r2SCAN+rVV10 run on (100)-oriented Co3Si surface (space group Pmmn, no. 59), t_film = 4.0 Å finished: work function Φ = 5.03 eV
DFT-PBEsol run on MgSc4Ag5 (space group P4/mmm), (101) surface, 9.8 Å film finished: work function Φ = 3.65 eV
HISS run on (10-10)-oriented Cu3Ga6La2 surface (space group P-62m, no. 189), t_film = 19.7 Å (remark: doubtful: the cells may differ in a second way, such as a distortion that only some of them made, so their differences needn't come from the stated change) finished: work function Φ = 3.61 eV
DFT-r2SCAN run on Ag3Pt, (11-20) thin film, around 8 Å thick, {110} surface in the parent cubic setting finished: work function Φ = 4.25 eV
r2SCAN+D3(BJ)-ATM+SOC run on (110)-oriented In4La5Sr surface (space group P4/mmm, no. 123), t_film = 11.0 Å finished: work function Φ = 3.00 eV
DFT-HSE06 run on LuNi, (010) thin film, ≈8 Å thick, Lu → Sc substitution at the outermost Lu sites (remark: doubtful: this k-mesh is coarse for a metal) finished: work function Φ = 3.66 eV
optB88-vdW run on (10-10)-oriented CuTe2Zr6 surface (space group P-62m, no. 189), t_film = 19.7 Å finished: work function Φ = 3.83 eV
BEEF-vdW run on (100)-oriented In5Pt surface (space group P2_1/m, no. 11), t_film = 12.5 Å finished: work function Φ = 4.27 eV
DFT-HSE06 run on (001)-oriented Ca2In3Pd2 surface (space group C2/m, no. 12), t_film = 13.6 Å finished: work function Φ = 3.85 eV
DFT-r2SCAN run on TiCoAl2 (space group R3m), (11-20) surface, 5.7 Å film finished: work function Φ = 3.88 eV
DFT-r2SCAN run on CaIr2Zn4 (space group I4/mmm), (101) surface, 4.1 Å film finished: work function Φ = 4.57 eV
DFT-HSE06 run on Sn2V, (0001) thin film, ≈7 Å thick, Sn → Pb substitution at the outermost Sn sites finished: work function Φ = 3.90 eV
DFT-PBEsol run on (101)-oriented GaSb2Ti5 surface (space group I4/mcm, no. 140), t_film = 4.6 Å finished: work function Φ = 4.05 eV
DFT-r2SCAN run on AlF6K2, (10-10) thin film, film thickness ~10 Å, plane indexed on the ordered lattice, Rb replacing the outermost K atoms finished: work function Φ = 7.27 eV
DFT-HSE06 run on (10-11)-oriented Cu7Nb6 surface (space group R-3m, no. 166), t_film = 4.2 Å finished: work function Φ = 3.99 eV
r2SCAN+SOC run on (101)-oriented AlPd2Y2 surface (space group P4/mbm, no. 127), t_film = 11.7 Å finished: work function Φ = 3.16 eV